Simulation summary

Task: estimate the r2SCAN meta-GGA result for ZnCuP<sub>2</sub>O<sub>7</sub> (space group P-1, triclinic).
Answer: hole effective mass at 4° from the c axis 4.1 m₀, effective mass of holes in a direction inclined at 8° to [110] 10 m₀ and effective mass of holes in a direction inclined at 11° to [1−10] 26 m₀

Task: estimate the r2SCAN meta-GGA result for Pt<sub>6</sub>PdSc (space group P4/mmm, tetragonal).
Answer: imaginary dielectric function ε<sub>2</sub> (interband only) at 3 eV 15 and imaginary dielectric function ε<sub>2</sub> (interband only) at 5 eV 6.8